Simulation summary

Task: estimate the r2SCAN+rVV10 with the gap of HSE06, with independent particles result for gamma-Li3PS4.
Answer: imaginary refractive index k of the film at 193 nm 1.20 and 193 nm refractive index (RI) of the film 2.52

Q: What does r²SCAN give for the (100) AlZnRu2Sc4 surface in P4/mmm, no. 123?
A: The surface energy per unit area is 1.6 J/m².

Q: What does r²SCAN give for the (001) B19 IrMo surface in Pmma, no. 51?
A: The surface energy per unit area is 2.6 J/m².

Q: What does Boltzmann equation in PET-MAD, on a structure that the potential relaxed and DFT didn't give for BaZr2CoNiBiSb2 in P3m1 (temperature: 300)?
A: The mean LTC at 300 K (phonon Boltzmann equation, machine-learned force field) is 3.56 W/mK, the maximum directional lattice thermal conductivity κ_lat at T = 300 K (BTE with MLIP force constants) is 4.07 W/mK, the smallest eigenvalue of κ_lat (ML potential, phonon BTE, T = 300 K) is 2.53 W/mK, the max/min LTC anisotropy at 300 K (MLIP-BTE) is 1.61, the isotopically pure mean κ_L at 300 K (MLIP, BTE) is 3.59 W/mK and the average fractional linewidth Γ/ω at T = 300 K from the phonon BTE with an ML potential is 0.90 %.

Task: estimate the r2SCAN+rVV10 result for Pd3As2Se8 in P-3m1, no. 164.
Answer: G-modulus 10 GPa and E 26 GPa

Task: estimate the r2SCAN+rVV10 result for the (011) surface of CuCdBS3 in Cc (remark: perhaps lowered by a distortion).
Answer: surface energy per unit area 0.6 J/m²

Task: estimate the r²SCAN result for HgMgSi2As4 in I-4, no. 82.
Answer: magnetization M 0.0 Bohr magnetons per atom

Task: estimate the r2SCANh result for LaEuSbTe in P4/mmm.
Answer: cell volume per atom 35 Å³/atom

Q: What does r²SCAN give for BaWSiN4 in P63 (temperature: 300)?
A: The κ_L along c at 300 K (r2SCAN-BTE) is 2.90 W/mK.

Q: What does HSE06, on the structure from r2SCAN, of the electrons alone, at long wavelengths give for Sr3SiO5 in P4/ncc, no. 130?
A: The HSE06-calculated refractive-index anisotropy Δn is 0.007 and the refractive index n (HSE06) is 1.760.
When Sr3SiO5 (P4/ncc) is measured, the refractive index is 1.785 (at 589 nm, least principal value).

Task: estimate the r²SCAN result for B2 InPd.
Answer: hyperbolic bandwidth 0.00 eV, chroma in the L*a*b* color space 1, L* 72, a* 1, CIELAB yellow-blue coordinate b* 0.0 and minimum plasma energy over polarizations 7.99 eV

Q: What does r²SCAN give for the (101) Sn4AlInRb2 surface in P21, no. 4?
A: The surface energy per unit area is 0.4 J/m².

Q: What does HSE06 give for BeTe in F-43m?
A: The computed smallest valence-to-conduction band separation at the same k-point is 4.49 eV and the computed band gap including spin-orbit coupling is 2.38 eV.
In the lab, BeTe (F-43m) shows a smallest direct gap of 4.1 eV (zinc blende, 300 K, optical reflection) and a band gap of 2.8 eV.

Task: estimate the HSE06 result for SiAsS in Pnma, no. 62.
Answer: computed band gap 1.4 eV

Q: What does Boltzmann equation in the hybrid HSE06 give for 2H-TaLiS2 (temperature: 300)?
A: The Tr(κ_ph)/3 at 300 K at the HSE06 level is 13.2 W/mK, the smallest eigenvalue of κ_lat (HSE06, phonon BTE, T = 300 K) is 2.26 W/mK, the HSE06 Boltzmann-transport lattice thermal conductivity anisotropy (highest/lowest direction) at 300 K is 8.27, the average phonon linewidth as a percentage of frequency at 300 K from a BTE calculation at the HSE06 level is 1.50 % and the relative weight of the Wigner coherence term in κ_lat at 300 K (BTE with the HSE06 hybrid functional) is 1.00 %.

Q: What does HSE06 give for CuGaGeSiAs4 in I-4?
A: The computed smallest valence-to-conduction band separation at the same k-point is 1.07 eV, the crystallographic density D_x is 5.11 g/cc and the formation energy with respect to competing phases is -3 meV atom⁻¹.